Simulation summary

compound	symmetry	theory	result
Cr2Mo3V7	I4/mmm	DFT-r2SCAN	worst-axis resistivity scaling figure of merit ρ_0 × λ 14.5 ×10⁻¹⁶ Ω m²; current spin polarisation P 10 %
Mo2V5W	Pbam	DFT-r2SCAN	DOS at the Fermi level (SOC included) 0.79 per eV per atom
CuPd6Ti5	Immm	DFT-r2SCAN	formation energy -0.52 eV atom⁻¹
Li5P3Th	Cmcm	DFT-r2SCAN	6d-projected electron count per Th site in the occupied bands 2.5; 5f-projected electron count per Th site in the occupied bands 0.6; centre of gravity of the occupied Th 5f states with respect to the top of the valence band -1.43 eV; 3p-projected electron count per P site in the occupied bands 4.4; centre of gravity of the occupied P 3p states with respect to the top of the valence band -1.95 eV